First-principles data

When a free-standing (101) film of 6 cation layers cut from polar orthorhombic (Pca21) ZrO2 (polar axis c, bare) is calculated with r2SCAN+rVV10 (remark: not checked against measurements; it may have no barrier to the lower form; only metastable), the mean bond length of O bound to 2 cations (at the polarization's positive face) is 2.01 Å, the mean Bader charge of O bound to 2 cations (at the polarization's positive face) is -1.26 e, the mean bond length of O bound to 3 cations (at the polarization's positive face) is 2.15 Å and the mean Bader charge of O bound to 3 cations (at the polarization's positive face) is -1.32 e.